Calculations on the reaction AlCl2* → AlCl* + Cl* on Al-terminated θ-CuAl2(001) with harmonic transition-state theory on optB88-vdW//rev-vdW-DF2 (remark: the same calculation in rev-vdW-DF2 missed its lab check on barriers) yield a base-10 logarithm of the forward reaction rate constant in s⁻¹ at 200 °C of 8.3, a base-10 logarithm of the forward reaction rate constant in s⁻¹ at 300 °C of 9.1, a base-10 logarithm of the forward reaction rate constant in s⁻¹ at 400 °C of 9.7 and a log10 of the backward rate constant in site⁻¹ s⁻¹ at 300 °C and unit coverages of 11.2.

Calculations on the reaction SiN(C(CH3)(NCH3))(CH3)* → Me-amd* + Si* on Ni(111) (Me-amd: N,N'-dimethylacetamidinate) with harmonic transition-state theory on RPBE//rev-vdW-DF2 yield a base-10 logarithm of the forward reaction rate constant in s⁻¹ at 200 °C of 4.0, a base-10 logarithm of the forward reaction rate constant in s⁻¹ at 300 °C of 5.5, a base-10 logarithm of the forward reaction rate constant in s⁻¹ at 400 °C of 6.5 and a log10 of the backward rate constant in site⁻¹ s⁻¹ at 300 °C and unit coverages of 10.7.

With harmonic transition-state theory on r2SCAN+rVV10//rev-vdW-DF2, we obtain for AlH3(N(CH3)3)* → AlH3* + N(CH3)3* on the Ir(111) surface (remark: the same calculation in rev-vdW-DF2 missed its lab check on barriers; it probably has a faster way to split; only an estimate, as no saddle converged) a base-10 logarithm of the forward reaction rate constant in s⁻¹ at 200 °C of -6.0, a base-10 logarithm of the forward reaction rate constant in s⁻¹ at 300 °C of -2.5, a base-10 logarithm of the forward reaction rate constant in s⁻¹ at 400 °C of 0.0 and a log10 of the fraction of gas-phase collisions with the surface that lead to reaction at 300 °C of 0.0.

With harmonic transition-state theory on rev-vdW-DF2, we obtain for the reaction CH2NH* → CHNH* + H* on Hf/N-terminated HfN(100) (remark: this method missed its lab check on barriers; the program warned about an electronic state) a base-10 logarithm of the forward reaction rate constant in s⁻¹ at 200 °C of 6.6, a base-10 logarithm of the forward reaction rate constant in s⁻¹ at 300 °C of 7.7, a base-10 logarithm of the forward reaction rate constant in s⁻¹ at 400 °C of 8.4, a log10 of the backward rate constant in site⁻¹ s⁻¹ at 300 °C and unit coverages of 8.2 and a log10 of the fraction of gas-phase collisions with the surface that lead to reaction at 300 °C of 0.0.

With harmonic transition-state theory on r2SCAN+rVV10//rev-vdW-DF2, we obtain for the reaction NHN* → N2* + H* on Mo(321) (remark: the same calculation in rev-vdW-DF2 missed its lab check on barriers) a base-10 logarithm of the forward reaction rate constant in s⁻¹ at 200 °C of 7.8, a base-10 logarithm of the forward reaction rate constant in s⁻¹ at 300 °C of 8.7, a base-10 logarithm of the forward reaction rate constant in s⁻¹ at 400 °C of 9.3 and a log10 of the backward rate constant in site⁻¹ s⁻¹ at 300 °C and unit coverages of -1.5.

With harmonic transition-state theory on rev-vdW-DF2, we obtain for the dissociation step SiHN(CH3)2(a) → N(CH3)2(a) + SiH(a) on the Si-terminated C49-TiSi2(021) slab (bulk cell with a < c < b) (remark: this method missed its lab check on barriers) a base-10 logarithm of the forward reaction rate constant in s⁻¹ at 200 °C of 11.5, a base-10 logarithm of the forward reaction rate constant in s⁻¹ at 300 °C of 11.9, a base-10 logarithm of the forward reaction rate constant in s⁻¹ at 400 °C of 12.1 and a log10 of the backward rate constant in site⁻¹ s⁻¹ at 300 °C and unit coverages of 7.9.

With harmonic transition-state theory on r2SCAN+rVV10//rev-vdW-DF2, we obtain for the reaction TiCpCl2* + Al(CH3)2Cl2* → Ti(CH3)CpCl2* + Al(CH3)Cl2* on Al-terminated Al3Ti(110) (remark: the same calculation in rev-vdW-DF2 missed its lab check on barriers; may include the slab's own magnetism; only an estimate, as no saddle converged; further bonds break past the saddle) a log10 of the forward rate constant in site⁻¹ s⁻¹ at 200 °C and unit coverages of -10.8, a log10 of the forward rate constant in site⁻¹ s⁻¹ at 300 °C and unit coverages of -6.8 and a log10 of the forward rate constant in site⁻¹ s⁻¹ at 400 °C and unit coverages of -4.1.

With harmonic transition-state theory on RPBE//rev-vdW-DF2, we obtain for the reaction SiF2N(CH3)2* → SiFN(CH3)2* + F* on Co/Si-terminated CoSi(100) a base-10 logarithm of the forward reaction rate constant in s⁻¹ at 200 °C of 0.2, a base-10 logarithm of the forward reaction rate constant in s⁻¹ at 300 °C of 2.3, a base-10 logarithm of the forward reaction rate constant in s⁻¹ at 400 °C of 3.9 and a log10 of the backward rate constant in site⁻¹ s⁻¹ at 300 °C and unit coverages of 9.5.